DFT results

Q: What does r2SCAN give for orthorhombic Ba2Cu4ThO8 (space group #65)?
A: The formation energy is -2.01 eV atom⁻¹.

Task: estimate the HSE06 result for tetragonal CuMg2GaS4 (space group #121).
Answer: calculated E_g^dir 2.98 eV, calculated band gap in the presence of spin-orbit coupling 2.97 eV, ρ 3.09 g/cm³ and formation energy ΔE_cp relative to the most competing phases 25 meV per atom

Task: estimate the HSE06 result for tetragonal MgIn2GeN4 (space group #121).
Answer: calculated electronic band gap 1.94 eV

Q: What does r2SCAN give for cubic PdCdSb (space group #216)?
A: The magnetic moment is 0.00 μB/atom.

Q: What does r²SCAN+U give for the (10-14) MnTiO3-I surface?
A: The surface formation energy is 0.98 J/m^2.

Task: estimate the r2SCAN result for Ag3Mn(IO3)6 (space group P-1).
Answer: elongation of the Wulff shape 1.15, particle flatness (Wulff model) 1.07, fraction of the Wulff shape covered by the predominant {hkl} family 20 %, area-averaged γ of the equilibrium crystal shape (ECS) 0.38 J/m^2, E_f of a 5 nm nanoparticle -0.410 eV atom⁻¹ and degree of sphericity of the equilibrium crystal habit 0.918

Q: What does r2SCAN give for cubic Zr7TaC8 (space group #225)?
A: The elongation of the Wulff shape is 1, the particle flatness (Wulff model) is 1, the fraction of the Wulff shape covered by the predominant {hkl} family is 100 %, the area-averaged γ of the equilibrium crystal shape (ECS) is 1.675 J/m^2, the E_f of a 5 nm nanoparticle is -0.786 eV atom⁻¹ and the degree of sphericity of the equilibrium crystal habit is 0.81.

Task: estimate the r2SCAN result for the (113) tetragonal Rb2AgIn7 surface (space group #115).
Answer: WF 3.27 eV

Task: estimate the r2SCAN result for tetragonal Zr2As3Se (space group #129).
Answer: ρ 6.88 g/cm³, formation energy ΔE_cp relative to the most competing phases 48 meV per atom, atomisation energy per atom 4.82 eV atom⁻¹ and N(E_F) 0.32 per eV per atom

Task: estimate the r²SCAN+rVV10 result for orthorhombic PrBeN (space group #63).
Answer: ρ 5.80 g/cm³, formation energy ΔE_cp relative to the most competing phases 1 meV per atom and N(E_F) 0.27 per eV per atom

Task: estimate the r2SCAN result for the (100) orthorhombic BaCuSn2 surface (space group #63).
Answer: surface formation energy 0.69 J/m^2

Q: What does r2SCAN give for Ba3Ta4O12F2 (space group R-3m)?
A: The ρ is 7.36 g/cm³, the formation energy ΔE_cp relative to the most competing phases is 68 meV per atom and the atomisation energy per atom is 6.86 eV atom⁻¹.

Q: What does HSEsol give for triclinic Lu8FeGe3O20 (space group #1)?
A: The average volume per atom is 13.1 Å3/atom.

Q: What does r2SCAN give for Y11Al20VO48 (space group F222)?
A: The ρ is 4.53 g/cm³, the formation energy ΔE_cp relative to the most competing phases is 15 meV per atom and the atomisation energy per atom is 6.75 eV atom⁻¹.

Task: estimate the r2SCAN result for the (20-21) hexagonal GdMgPt surface (space group #189).
Answer: surface formation energy 1.16 J/m^2

Task: estimate the r2SCAN result for the N_{i} defect in orthorhombic PbO2 (space group #62).
Answer: E_b of one added N atom -0.95 eV, relaxation volume of one N interstitial 25.3 Å3 and change in total magnetic moment of the cell on adding one N atom 0.00 μ_B